First-principles data

Calculations on the elementary step AlCl₂I* + * → AlCl₂* + I* on NiAl(100) with Al termination with RPBE//rev-vdW-DF2 (remark: this method puts whole depositions too far uphill) yield a reaction energy with each species adsorbed separately of -0.19 eV.

Calculations on the reaction Zr(CH3CH(CH2)CH3)F3* → Zr(CH3C(CH2)CH3)F3* + H* on Al-terminated D023-ZrAl3(110) with rev-vdW-DF2 (remark: this method puts whole depositions too far uphill) yield a reaction energy with each species adsorbed separately of 0.10 eV.

Calculations on SiH₃CH₃* → SiH₂CH₃* + H* on the Si-terminated NbSi₂(101̄2) surface with 7.8 CH₃O/nm² preadsorbed (1.53 nm² cell) with rev-vdW-DF2 (remark: not checked against measurements; the surface itself rearranges; an adsorbed state may be short-lived) yield a reaction energy with each species adsorbed separately of 0.44 eV.

Calculations on the reaction Si-O + CH3OH → Si-OCH3 + H-O of one molecule with one Si-O bond in BPSG with an atomic ratio B:P:Si = 3:2:14 (modeled as Si₂₈B₆P₄O₇₅) (at one 1.63 Å bond picked for a low transition state, with the attacked Si bonded to 4 O, and the leaving O to 1 P and 1 Si at an angle of 151° to the bond) with r2SCAN+rVV10 (remark: this method missed its lab check on reaction energies; the glass is a bond-switching model) yield an overall reaction energy from the free gas molecule and guest-free glass to the product (negative if downhill) of -0.60 eV.